Calculated properties

When thermal ALD of CuAl2 on Al/Cu-terminated θ-CuAl2(101) from Cu(acac)2, then AlI3, then H2 (doses: 10 Pa for 2 s then 100 Pa for 10 s then 100 Pa for 10 s, with 5 s purges, acac: acetylacetonate) is calculated with a mean-field microkinetic model on r2SCAN+rVV10//rev-vdW-DF2 (worse than guessing on published processes) (remark: this model missed its lab check; growth from the precursor alone may be false; the precursor already loosens a ligand as it lands; the model has no sink for the precursor's carbon, so any that stays limits growth; saturation is unsure, as dense layers rebuild the surface; no growth of CuAl2, with solid C favoured; that may be false, as this functional puts deposition too far uphill), the net growth per cycle of aluminum at a deposition temperature of 300 °C is 0.00 atoms/nm² and the net growth per cycle of copper at a deposition temperature of 300 °C is 0.010 atoms/nm². We ran a mean-field microkinetic model on RPBE//rev-vdW-DF2 (worse than guessing on published processes) on thermal ALD of Ni2Al3 on Al-terminated Ni2Al3(10-11) from Ni(tmeda)Cl2, then Al(CH3)2Cl, then H2 (doses: 10 Pa for 2 s then 100 Pa for 10 s then 100 Pa for 10 s, with 5 s purges, tmeda: tetramethylethylenediamine) (remark: this model missed its lab check; the precursor already loosens a ligand as it lands; the model has no sink for the precursor's carbon, so any that stays limits growth; the precursor may be bound too weakly, as this method favours another spin; no growth of Ni2Al3; that may be false, as this functional puts deposition too far uphill) and found that its net growth per cycle of aluminum at a deposition temperature of 100 °C is 0.00 atoms/nm² and its net growth per cycle of nickel at a deposition temperature of 100 °C is 0.00 atoms/nm². We ran a mean-field microkinetic model on optB88-vdW//rev-vdW-DF2 (worse than guessing on published processes) on thermally activated (plasma-free) ALD of NiAl on NiAl(110) exposing both Al and Ni, half-cycles in the order NiCl$_{2}$, Al(CH$_{3}$)$_{3}$ (doses: 10 Pa for 2 s then 100 Pa for 10 s, with 5 s purges) (remark: this model missed its lab check; growth may be false or begin too cold, as the functionals may put it too far downhill; growth from the precursor alone may be false; saturation is unsure, as dense layers rebuild the surface; self-limited growth, off the film's composition, with solid C favoured) and found that its net growth per cycle of aluminum at a deposition temperature of 400 °C is 0.056 atoms/nm².